{"formula": "Ba2La4SO7", "sg": "R3m", "case": "+4.5% biaxial strain in the (0001) plane, other dimensions held", "xc": "DFT-r2SCAN", "frequency of the lowest Γ-point optical mode (negative values denote imaginary frequencies) [1/cm]": 46.76}
{"formula": "Hf2V2C3N", "sg": "Pmmm", "xc": "PBEsol+DMFT", "calculated electronic band gap [eV]": 0.00}
{"formula": "K2BiO3F", "sg": "I4mm", "xc": "DFT-PBEsol", "remark": "without LO-TO splitting", "highest optical phonon frequency at Γ [1/cm]": 598}
{"formula": "Cu2SnBr6", "sg": "R-3", "case": "at p = 2 GPa", "xc": "vdW-DF2", "calculated electronic band gap [eV]": 0.00}
{"formula": "Sr2MnSnO6", "sg": "I4/m", "xc": "LDA+U", "net magnetic moment μ [μB per atom]": 0.30}
{"formula": "Ca2TaNbO7", "sg": "Cm", "xc": "DFT-PBEsol", "remark": "doubtful", "effective mass of electrons [mₑ]": 2.73}
{"formula": "InPS3Se", "sg": "P1", "case": "+3% uniaxial deformation along [001]", "xc": "DFT-PBEsol", "static relative permittivity": 10.0}
{"formula": "2H-WSe2", "sg": "P63/mmc", "case": "+4.5% shear strain between [11-20] and [0001]", "xc": "r²SCAN+D3(BJ)", "frequency of the lowest Γ-point optical mode (negative values denote imaginary frequencies) [1/cm]": 18.24}